HfO2(-111) (monoclinic, fluorinated surface, 18.3 F/nm²), reaction Hf* + F* + C2H6(g) → Hf(C2H5)* + HF(g) at a top Hf atom (originally bonded to 6 F; already out on the surface, 6.3 Å from its lattice site), restructured surface, 1.31 nm² supercell by r²SCAN+rVV10 (remark: not checked against measurements; the surface has many rebuilt forms, and lower ones may exist; the surface is metastable, as it has a lower form) => reaction energy for uptake of the ligand 2.41 eV
non-crystalline GaF3, reaction Ga(HCOO)* + F* + HCOOH(g) → Ga(HCOO)2* + HF(g) at a top Ga atom (originally bonded to 5 F), 1.39 nm² surface cell by ωB97M-V//r²SCAN+rVV10 (remark: not checked against measurements; one site of one small amorphous model) => reaction energy for uptake of the ligand -0.28 eV
β-ZrF4(-111) slab, reaction ZrH2* + F* + SiH4(g) → ZrH3* + SiH3F(g) at a top Zr atom (originally bonded to 6 F), 1.80 nm² surface cell by rev-vdW-DF2//r²SCAN+rVV10 (remark: not checked against measurements) => reaction energy for uptake of the ligand 0.83 eV